DFT results

NaPSeTe (R3m) | GGA-PBEsol | shear modulus (Hill average): 24.36 GPa | Young's modulus (Hill average): 61.30 GPa | elastic constant C11: 90.75 GPa | elastic constant C12: 24.89 GPa | elastic constant C13: 23.08 GPa